- magnesium metasilicate [C2/m]: MACE-MPA-0 (machine-learned potential) wavenumber of the lowest-lying optical phonon at the Brillouin zone centre (negative if imaginary) 163.4 1/cm